compound	space group	system	functional	average transverse strain [%]
wurtzite ZnO	P63mc	+1.5% uniaxial strain along [11-20]	DFT (PBEsol)	-0.563
ordered Mg0.5Cd0.5Sn0.5Ge0.5O3	R3, No. 146	-2% [1-100] uniaxial strain	DFT (PBEsol)	0.639